DFT results

| Compound | Symmetry | Method | Result |
|---|---|---|---|
| triclinic Na3CoO3 | P-1, no. 2 | r2SCAN+U | rms displacement at 298 K (Na, a) 0.114 Å; rms displacement at 298 K (Na, b) 0.122 Å; rms displacement at 298 K (Na, c) 0.114 Å; rms displacement at 298 K (Co, a) 0.088 Å; rms displacement at 298 K (Co, b) 0.083 Å; rms displacement at 298 K (Co, c) 0.082 Å |
| monoclinic Ca2SnIrO6 | P2_1/c, no. 14 | r²SCAN | rms displacement at 298 K (Ca, a) 0.080 Å; rms displacement at 298 K (Ca, b) 0.075 Å; rms displacement at 298 K (Ca, c) 0.085 Å; rms displacement at 298 K (Sn, a) 0.058 Å; rms displacement at 298 K (Sn, b) 0.056 Å; rms displacement at 298 K (Sn, c) 0.058 Å |